Calculated properties

Compound; Case; Theory; Remark; Isotropic hyperfine coupling A_iso of the ⁷³Ge nucleus [MHz]; ⁷³Ge axial hyperfine parameter b (defined by A∥ = a + 2b) [MHz]
zinc-blende SiGe; Hg_Si defect, an ordered alloy, charge +1, spin 3/2, about Td symmetry, nucleus: Ge with 4 Si at 2.40 Å, 6.08 Å from the atom with the most spin, mean of 12 alike; HSE06; "the ground state is unsure; probably depends on the cell's size; sensitive to the k-mesh; the isotropic part lacks core polarization"; -1.35; -0.74
α-Ge; (In_Ge–N_Ge) defect complex, at the measured lattice, charge -1, spin 1/2, about C3v symmetry, nucleus: Ge with 4 Ge at 2.44 to 2.50 Å, 2.5 Å from the atom with the most spin, mean of 6 alike; r2SCAN on HSE06 geometries; "the cell is far too small for this state; sensitive to the k-mesh; rough, as it's sensitive to the k-mesh; the isotropic part lacks core polarization"; -14.5; -0.71
argutite (GeO2); (Al_Ge–Va_O) defect complex, charge 0, spin 1/2, about C2v symmetry, nucleus: Ge with 6 O at 1.86 to 1.93 Å, 3.41 Å from the atom with the most spin; HSE06; "this charge is never the stable one; the isotropic part lacks core polarization"; -37.0; -1.51